DFT results

- isolated neutral I–Hg atom pair, spin-polarized (unrestricted), lowest state found: scalar-relativistic r2SCAN number of excess majority-spin electrons at a distance of 1 Å 1, number of excess majority-spin electrons at a distance of 1.1 Å 1, number of excess majority-spin electrons at a distance of 1.2 Å 1, number of excess majority-spin electrons at a distance of 1.3 Å 1, number of excess majority-spin electrons at a distance of 1.4 Å 1, number of excess majority-spin electrons at a distance of 1.5 Å 1